{"compound": "M-phase (P21/c) Hf0.5Zr0.5O2 (111) film with 6 layers of metal ions and vacuum on both sides", "system": "Gd-doped on Hf sites, 2 Gd and 1 O vacancy per 49 Å² cell, Hf and Zr alternating by plane, bare, dopants in the outermost cation layer", "method": "r²SCAN on r²SCAN+rVV10 geometries", "remark": "the same calculation in r2SCAN+rVV10 missed its lab check", "segregation energy from the film's middle (negative if favorable) [eV per Gd]": -1.075}
{"compound": "dissociation of adsorbed CHCCHCCHO into adsorbed CHCCHCCO and H on Rh(100)", "method": "r²SCAN+rVV10//rev-vdW-DF2", "remark": "not checked against measurements", "reaction energy (each species adsorbed separately) [eV]": 0.04}